First-principles data

compound, space group, system, theory, remark, result
W₂MoGe₂Si₄, I4mm, "(110) face, 9.1 Å thick layer", r²SCAN+SOC, doubtful: it includes the strain energy of another functional's geometry, surface formation energy 2.1 J/m2
CaZn₃Ge₂, C2/m, "(100) face, 21.5 Å thick layer", HSE06 hybrid DFT, -, vacuum work function 4.1 eV
Ga₅N₄P, R3m, -, r2SCAN meta-GGA, -, lattice parameter a 3.300 Å; unit-cell parameter c 41.09 Å
ZrNi3Zn2, P-3m1, "(10-10) surface, 7.2 Å film", AM05, doubtful: it includes the strain energy of another functional's geometry, surface formation energy 2.3 J/m2
Mg₄YPt₅, P4/mmm, -, HSE06 hybrid DFT, -, theoretical bandgap energy 0.0 eV
AgCu2, C2/m, "Au substituting for Ag (13-fold site), 1 in 12", DFT (PBEsol), -, average DOS within approximately ±0.4 eV of the Fermi level 0.301 states/eV per atom
ordered Mg₀.₂₅Cd₀.₂₅Hg₀.₅Se, P3m1, "neutral magnesium vacancy, simulation box of 32 atoms", r2SCAN meta-GGA, "doubtful: the moment doesn't fit the electron count, so bands are partly filled on this k-mesh", net μ_spin per cell 0.785 μB; maximum spin magnetic moment on a single atom 0.099 μB
Ca₂HfThBr₁₂, Pmm2, "neutral bromine vacancy (site 8 of 8), simulation box of 32 atoms", rVV10, -, net μ_spin per cell 1 μB; maximum spin magnetic moment on a single atom 0.205 μB
Sc₂Pt₉Ni, P4/mmm, "scandium-site titanium, on 1 of 4 sublattice sites", r2SCAN meta-GGA, doubtful: it includes the strain energy of another functional's geometry, energy of substitution 0.3 eV
YRhAu₂, P4/mmm, "neutral yttrium vacancy, simulation box of 32 atoms", r2SCAN meta-GGA, -, average outward displacement of the defect's nearest neighbors -0.082 Å; largest displacement magnitude among host-lattice atoms 0.134 Å
Fe₃AlSi₂, P4/mmm, -, HSE06 hybrid DFT, doubtful: it includes the strain energy of another functional's geometry, formation enthalpy 0.0 eV atom⁻¹
Sc4RhPd2Ag, R-3m, "(10-10) surface, 6.7 Å film", HSE06 hybrid DFT, -, average DOS within approximately ±0.2 eV of the Fermi level 0.582 states/eV per atom
ordered Zr₅Zn₀.₅Cd₀.₅Pb₃, P-31m, -, DFT (PBEsol), -, average DOS within approximately ±0.4 eV of the Fermi level 0.726 states/eV per atom; mixing enthalpy with respect to P63/mcm Zr₅CdPb₃ and P63/mcm Zr₅ZnPb₃ 3.282 meV/atom
ilmenite-type MgTiO₃, -, "titanium-site indium, on 1 of 8 sublattice sites", r2SCAN meta-GGA, -, lattice parameter a 5.090 Å; unit-cell parameter c 13.94 Å; average distance from the impurity site to the 6 nearest atoms 2.144 Å; volumetric strain based on volume per atom 1.916 %
Ti3Hf2C2N3, C2, "O substituting for C (next to 2 Hf and 4 Ti), 1 in 10", HSE06 hybrid DFT, -, average DOS within approximately ±0.4 eV of the Fermi level 0.285 states/eV per atom
ordered CdGeP₀.₅As₁.₅, C2, -, r2SCAN meta-GGA, -, atomic volume 25 Å³ per atom
Sc₃Pt₂, P-3m1, "(10-10) face, 7.9 Å thick layer", DFT (PBEsol), -, vacuum work function 3.9 eV
LaPd₆Bi, P4/mmm, "bismuth-site silicon, on 1 of 4 sublattice sites", DFT (PBEsol), -, energy of substitution -0.4 eV
CsBiN, C2/m, "P substituting for N, 1 in 8", DFT-LDA, -, average DOS within approximately ±0.4 eV of the Fermi level 0.564 states/eV per atom
Pd₂Ag₅, C2/m, "neutral silver vacancy (site 3 of 3), 28-atom supercell, Ag-rich conditions", PET-MAD-S 1.6 (machine-learned potential), -, defect formation energy 1.1 eV
Nb₂PtSi₂, P4/mbm, "neutral silicon on the platinum site, 30-site supercell, all Δμ = 0 relative to the elemental phases", rev-vdW-DF2, doubtful: it includes the strain energy of another functional's geometry, defect formation energy 2.2 eV
LiSeAsS, Cm, "(010) face, 13.2 Å thick layer", optB88-vdW, -, E_vac − E_VBM 5.3 eV
SrCa₂MgAu₄, R-3m, -, PET-OMAD-S (machine-learned potential), -, Hill-averaged shear modulus G_H 10.47 GPa; isotropic Young's modulus in the Voigt–Reuss–Hill (VRH) scheme 29.22 GPa; c11 82.01 GPa; c12 44.74 GPa; c13 33.65 GPa; c33 50.03 GPa
BeHgS₂, P-4m2, "mercury-site aluminum, on 1 of 8 sublattice sites", SOGGA, -, energy of substitution -0.6 eV